Calculated properties

Q: What does r2SCAN + spin-orbit coupling give for valence-band holes in ScOF (scandium oxyfluoride) (P21/c, No. 14)?
A: The 600 K Seebeck coefficient when doped to 1e+18 carriers per cubic centimeter is 833 μV K⁻¹, the 600 K Seebeck coefficient when doped to 1e+19 carriers per cubic centimeter is 634 μV K⁻¹, the 600 K Seebeck coefficient when doped to 1e+20 carriers per cubic centimeter is 436 μV K⁻¹ and the 600 K Seebeck coefficient when doped to 1e+21 carriers per cubic centimeter is 239 μV K⁻¹.

Task: estimate the DFT-r2SCAN result for YMoN3 (yttrium molybdenum nitride) (Ama2, No. 40) (T = 600 K).
Answer: heat-carrier mean free path (median) 14 nm, median v_g of heat-carrying phonons 3.5 km s⁻¹ and median lifetime of heat-carrying phonons 3.9 ps

Q: What does DFT-HSE06 give for BaNiRuO6 (C2)?
A: The high-frequency relative permittivity is 6.51, the refractive index n is 2.55, the birefringence is 0.941, the sub-gap reflectivity R is 0.191 and the electronic polarizability α_e is 19.7 Å³ per formula unit.

Q: What does DFT-r2SCAN give for ScP5 (scandium phosphide) (P21/m, No. 11)?
A: The static relative permittivity is 15.8.

Q: What does r2SCAN+U give for VO2 (vanadium dioxide) (P-1, No. 2) (T = 600 K)?
A: The lattice contribution to the thermal conductivity along a within one grain of size 100 nm is 2.1 W/m·K, the intragranular κ_lat along the b axis (grain size 100 nm) is 2.8 W/m·K and the κ_L along c in a single 100 nm grain is 2.5 W/m·K.

Task: estimate the r2SCAN+U and HSE06 result for Fe2(HPO3)F2 (Pnma, No. 62).
Answer: centre of the most intense infrared absorption band 1057 cm⁻¹, IR intensity of the most intense mode 853 km/mol, total IR intensity 3853 km/mol and highest polar longitudinal optical phonon frequency 2567 cm⁻¹

Q: What does r2SCAN+U give for Bi2FeInO6 (bismuth iron indium oxide) (R3, No. 146)?
A: The mean on-site interatomic force constant (IFC) for Bi is 178 N/m, the mean on-site interatomic force constant (IFC) for Fe is 217 N/m, the mean on-site interatomic force constant (IFC) for In is 271 N/m and the mean on-site interatomic force constant (IFC) for O is 149 N/m.

Q: What does r2SCAN+U give for LiMnVO4 (lithium manganese vanadium oxide) (Cmcm, No. 63)?
A: The net spin moment is 0.00 μB/atom.

Task: estimate the r2SCAN+U result for MnTi2SbO8 (Cmmm, No. 65) (remark: without LO-TO splitting).
Answer: highest optical phonon frequency at Γ 778 cm⁻¹

Q: What does DFT-r2SCAN give for AgSi2BO6 (C2/c) (at 300 K)?
A: The third-order anharmonic force in classically sampled thermal configurations as a percent of the harmonic force is 13, the percentage contribution of four-phonon processes to the scattering of heat-carrying phonons is 16 and the Wigner coherence term as a percentage of total κ_L is 16.

Q: What does DFT-r2SCAN give for Ag2AlBO4 (I-4, No. 82)?
A: The mean on-site interatomic force constant (IFC) for Ag is 61 N/m, the mean on-site interatomic force constant (IFC) for Al is 423 N/m, the mean on-site interatomic force constant (IFC) for B is 418 N/m and the mean on-site interatomic force constant (IFC) for O is 297 N/m.

Task: estimate the DFT-r2SCAN result for MgPdO3 (magnesium palladium oxide) (R3c, No. 161) (T = 600 K).
Answer: 50% quantile of the κ_L-weighted phonon frequency distribution for a 100 nm grain size 127 cm⁻¹ and 90% quantile of the κ_L-weighted phonon frequency distribution for a 100 nm grain size 280 cm⁻¹

Task: estimate the r2SCAN+rVV10 result for BaAu2GeS4 (I222) (at 300 K).
Answer: median speed of heat-carrying phonons along the highest-κ direction 1.2 km s⁻¹ and median heat-carrier lifetime in the most thermally conductive direction 9.5 ps

Q: What does r2SCAN + spin-orbit coupling give for holes in Hg3Te2Br2 (I213)?
A: The 300 K Seebeck coefficient when doped to 1e+18 carriers per cubic centimeter is 724 μV K⁻¹, the 300 K Seebeck coefficient when doped to 1e+19 carriers per cubic centimeter is 526 μV K⁻¹, the 300 K Seebeck coefficient when doped to 1e+20 carriers per cubic centimeter is 329 μV K⁻¹ and the 300 K Seebeck coefficient when doped to 1e+21 carriers per cubic centimeter is 142 μV K⁻¹.

Task: estimate the DFT-r2SCAN result for Tl2Pt2O7 (Fd-3m).
Answer: E_form -0.85 eV/atom

Q: What does DFT-r2SCAN give for K2Al2O3F2 (C2/m, No. 12)?
A: The static relative permittivity is 7.7.